Calculated properties

When NbPdP in Pnma is calculated with r²SCAN, the L* (CIELAB colour) is 75, the CIELAB a* is 0.00, the b* value is 4 and the chroma (C*ab) is 4.